First-principles data

| crystal | symmetry | case | functional | remark | result |
|---|---|---|---|---|---|
| bixbyite In$_2$O$_3$ | - | $\mathrm{Na_{i}}$ defect, lowest-energy state along the hop path | DFT-PBEsol | a rival form or path lies close; not checked against measurements | lowest principal value of the force dipole tensor at defect charge q = +1, Fermi level at the top of the valence band (positive when it dilates the crystal) 8.4 eV; intermediate principal value of the force dipole tensor (elastic dipole, positive for dilation of the crystal) in the +1 charge state, E$_F$ at the valence band top 8.4 eV; P$_1$ in the +1 charge state for E$_F$ = E$_v$ (elastic dipole principal values ordered P$_1$ ≥ P$_2$ ≥ P$_3$, positive for dilatation of the crystal) 8.7 eV |
| amorphous In-Ga-Zn-O (In:Ga:Zn = 1:3:2) | - | O atom (neighbours Zn at 1.99 Å (which has 5 O), Zn at 2.00 Å (4 O), Zn at 2.05 Å (4 O), In at 2.19 Å (5 O); 3.87 Å from the defect) at an O vacancy holding one H (charge 0; as H on metal; the missing O was bonded to 1 In and 3 Ga; nearest metals Ga at 1.7 Å, In at 2.2 Å, Ga at 2.3 Å, Ga at 2.4 Å and Ga at 3.0 Å) | HSE06 on r2SCAN geometries | a learned potential made the glass; this form is never the stable one in HSE06 | s contribution to the local spin moment in the PAW sphere 0.003 electrons; p-projected spin density integrated over the atomic PAW sphere 0.036 electrons |
| surface step N$_2$H$_4$* + Cl* → NH$_2$NH* + HCl* on the (110) face of molybdenum | - | - | optB88-vdW//rev-vdW-DF2 | the same calculation in rev-vdW-DF2 missed its lab check; only an estimate, as no saddle converged | E$_{act}$ vs. separately adsorbed reactants 2.07 eV |
| second intermediate in the aqueous oxidation of the Si-Si bond of SiH2(OH)-Si(SiH3)3 (a cluster model of silicon) by H2O2 | - | 3 further explicit waters, etchant at 1 mol/L, multistep oxidation; at this point: adduct | B3LYP-D4/C-PCM | - | Si-Si bond distance (bond to the leaving group) 2.352 Å |
| gaseous MoCl2(OEt) | - | name: dichloro(ethoxo)molybdenum | binary-encounter-Bethe (BEB) theory on Hartree-Fock orbitals with an ωB97M-V threshold | not checked against measurements; Hartree-Fock's electronic state may differ from DFT's | electron-impact TICS at 10 eV 0.110 Å²; electron-impact TICS at 12 eV 0.333 Å²; electron-impact TICS at 15 eV 1.78 Å²; electron-impact TICS at 20 eV 5.51 Å²; electron-impact TICS at 30 eV 10.9 Å²; electron-impact TICS at 50 eV 15.5 Å² |
| the gas-phase dissociative electron attachment e⁻ + Hf(iPr)(OMe)3 → Hf(OMe)3⁻ + iPr | - | - | PBE0-D3(BJ)//ωB97X-D3(BJ) | not checked against measurements | thermodynamic threshold energy at 0 K 2.53 eV |
| hydrogen abstraction from H$_2$O* by acac*, yielding OH* and Hacac*, on Ru(10$\bar{1}$1) | - | Hacac: acetylacetone (enol), acac: acetylacetonate | rev-vdW-DF2 | the saddle is mainly another motion than the bond's breaking | O-H bond length in the transition state (breaking bond) 1.52 Å; O-H separation at the saddle point for the nascent bond 1.03 Å; imaginary frequency of the transition state (magnitude, rigid slab) 110 1/cm; transition-state net Bader charge of the adsorbate -1.11 e; zero-point energy correction to the forward activation energy 0.01 eV |
| elementary step CH$_2$CH* → C$_2$H$_2$* + H* at the Al/Rh-terminated (110) surface of RhAl | - | - | optB88-vdW//rev-vdW-DF2 | the same calculation in rev-vdW-DF2 missed its lab check | forward barrier E$_a$,fwd, referenced to the adsorbed reactant 0.71 eV |
| gaseous OsH | - | name: osmium monohydride | ωB97M-V without VV10//ωB97X-D3(BJ) | not checked against measurements | average static electronic dipole polarizability 7.64 Å^3 |
| PtAl | P2$_1$3 | off-center substitutional C at the Al site | DFT (r2SCAN) | not checked against measurements | formation energy above that of the most favorable C site, at the Pt-rich extreme where the formation energy of a native defect falls to zero 0.00 eV; formation energy above that of the most favorable C site, at the Al-rich extreme where the formation energy of a native defect falls to zero 2.02 eV; formation energy relative to the most stable C site, at the midpoint of the chemical potential range 0.65 eV |
| CuAu-I ordered In$_{0.5}$Ga$_{0.5}$As | P$\bar{4}$m2 | $\mathrm{V_{As}}$ defect, In and Ga in alternate (001) planes (the real alloy is mostly random), charge +1, atom: In with 3 As at 2.68 to 2.75 Å and 1 In at 3.04 Å, 2.1 Å from the defect | r2SCAN ΔSCF | such values missed their lab check, which had only other elements; one k-point can split like atoms by about 0.3 eV | In 3d core-electron binding energy shift (ΔCEBE) relative to the pristine lattice 0.13 eV; initial-state term of ΔE$_B$(In 3d) (defective minus perfect crystal) 0.24 eV; ΔE$_B$(In 3d) due to final-state effects (vs. the pristine host) -0.11 eV |
| amorphous In-Ga-Zn-O (In:Ga:Zn = 4:2:3) | - | O atom (bonded to 3 In and 1 Zn; 3.40 Å from the defect) at interstitial H (charge -1; as a hydroxyl; nearest metals Zn at 2.4 Å, In at 2.6 Å, In at 2.6 Å, In at 3.0 Å and In at 3.0 Å) | DFT (r2SCAN) | such values missed their lab check; a learned potential made the glass; it may ionize in a larger cell; metals trap two of the electrons, and in HSE06 such forms are almost never as stable as charge +1; includes a lasting rearrangement of the glass; the sign means little, as η is near 1 | nuclear quadrupole coupling constant C_Q of ¹⁷O 3.10 MHz; asymmetry η$_Q$ of the quadrupole coupling tensor 0.98 |
| gas-phase reaction TaCl4(NiPr2) → TaHCl4 + iPrN=CMe2 | - | - | ωB97M-V//PBE0-D3(BJ) | not checked against measurements; the saddle lies below the separated products | ΔH‡_298K for a single step 177.1 kJ mol⁻¹; one-step activation free energy at 298 K and 1 bar 180 kJ mol⁻¹; one-step activation free energy at 500 K and 1 bar 181 kJ mol⁻¹; one-step activation free energy at 700 K and 1 bar 182 kJ mol⁻¹ |
| amorphous Ga-Zn mixed oxide with a molar Ga-to-Zn ratio of 1:2 | - | H atom (neighbours Zn at 1.62 Å (which has 4 O), Zn at 1.69 Å (3 O); nearest O at 2.20 and 2.65 Å) at interstitial H (charge 0; as H on metal; nearest metals Zn at 1.6 Å, Zn at 1.7 Å, Ga at 2.6 Å, Zn at 2.7 Å and Zn at 2.9 Å) | LAK on r2SCAN geometries | a learned potential made the glass; the structure isn't a minimum in HSE06; this form is never the stable one in HSE06 | isotropic ¹H HFCC 275 MHz; ¹H hyperfine coupling tensor principal component (smallest in magnitude) 274 MHz; ¹H hyperfine coupling tensor principal component (intermediate in magnitude) 275 MHz; principal value of A(¹H) with the largest magnitude 278 MHz |
| amorphous sp²-BN | - | one Xe atom, bottleneck in one glass cell, ring composition 7 B + 7 N, center-to-nearest-atom distance 1.55 Å in the unperturbed host, shortest contact r(Xe···B) = 2.44 Å | r2SCAN on r2SCAN+rVV10 geometries | not checked against measurements; the glass is a bond-switching model; bonds of the glass change | gas permeation barrier, taken as the maximum insertion energy along the easiest path through the glass with respect to the free gas 6.99 eV; migration barrier from the lowest-energy site to the highest saddle point on the most favorable path through the glass 6.67 eV |
| gaseous Rh(NMe2) | - | name: (dimethylamido)rhodium | ωB97M-V without VV10//ωB97X-D3(BJ) | not checked against measurements | average static electronic dipole polarizability 11.7 Å^3 |
| ZnInGaO$_4$ | R3m | $\mathrm{Mg_{In}}$ defect, ordered structure, +1 charge state | DFT-PBEsol | - | Mg–O interatomic distance (2 closest O neighbours) 2.01 Å; longitudinal force constant Φ$_L$(Mg–O) for the 2 O atoms nearest to Mg 4.5 eV/Å²; distance from Mg to each of its 3rd to 4th closest O neighbors 2.10 Å; Mg–O bond-stretching force constant k (3rd–4th closest O atoms) 2.9 eV/Å²; separation between magnesium and its 5th closest neighboring oxygen atom 2.18 Å; k$_{stretch}$(Mg–O) for the 5th nearest O 0.6 eV/Å² |
| HfCp(NMe2)3 adsorbed on hydroxylated bixbyite Y2O3(111), with 3.1 bridging OH per nm² | - | coverage 0.52 per nm², intact | r2SCAN+rVV10 | a bond of the surface opens | distortion energy of the surface on adsorption 1.01 eV; deformation energy of the adsorbate 1.88 eV; interaction energy between the distorted adsorbate and distorted surface -4.37 eV; nonlocal vdW term of the adsorption energy -1.01 eV |
| isolated Au_ad on Cl:Si(100)-(2×1) (one Si–Cl bond per dimer atom) | - | - | transition-state theory on rev-vdW-DF2 with r2SCAN+rVV10's prefactor | the same calculation in r2SCAN+rVV10 missed its lab check on barriers; it lies within the top layers, so is no ordinary adatom | hop frequency per pathway in the easiest direction at 25 °C 2.1e+09 s⁻¹; hop frequency per pathway in the easiest direction at 100 °C 6.8e+09 s⁻¹; hop frequency per pathway in the easiest direction at 250 °C 2.6e+10 s⁻¹ |
| monoclinic HfO$_2$, space group P21/c, doped with gadolinium (12.5% of cation sites) and containing 3.12% compensating oxygen vacancies | - | fully relaxed, single Hf$_{28}$Gd$_4$O$_{62}$ SQS | r2SCAN+rVV10 | not checked against measurements | K$_{VRH}$ 189 GPa; Hill shear modulus, G$_H$ 92 GPa |
| a free-standing (111) film of 5 cation layers cut from monoclinic (P21/c) ZrO2 | - | with 2 H2O taken up on each face per 49 Å² cell | r2SCAN on r2SCAN+rVV10 geometries | the same calculation in r2SCAN+rVV10 missed its lab check | surface energy σ (mean of both faces, relative to the crystal and free H2O at 0 K) 0.3 J/m2; ΔE$_{ads}$ per H$_2$O vs. the bare slab (exothermic if negative) -1.537 eV |
| amorphous HfO2 with 6.7 OH per nm² | - | methylsilane adsorbed, 1.19 nm² cell, gas at 10 Pa | transition-state theory on rev-vdW-DF2//r2SCAN+rVV10 | not checked against measurements; one patch of a glass that a learned potential made | base-10 logarithm of the equilibrium fractional coverage of the intact adsorbate at 250 °C, without reactions -7.4 |
| Zn | P63/mmc | I1 stacking fault on (0001) | DFT (r2SCAN) | rough | dilatation normal to the fault plane -0.11 Å |
| monoclinic Hf$_{0.5}$Zr$_{0.5}$O$_2$, space group P21/c, doped with lanthanum (12.5% of cation sites) and containing 3.12% compensating oxygen vacancies | - | epitaxial constraint: polar phase (001), biaxial strain +2%, orientation of lowest energy for this phase, 1 SQS, Hf$_{14}$Zr$_{14}$La$_4$O$_{62}$ | DFT-PBEsol | not checked against measurements | ε$_r$^S (static, mean) 20.6; ε$_r$,⊥ (static, clamped), long axis and twofold axis in the film's plane 23.0; one third of the trace of the optical dielectric tensor 5.03; lowest principal static dielectric constant at constant strain 17.9; intermediate principal static dielectric constant at constant strain 20.9; ε$_{max}$^S (static, largest principal value) 23.0 |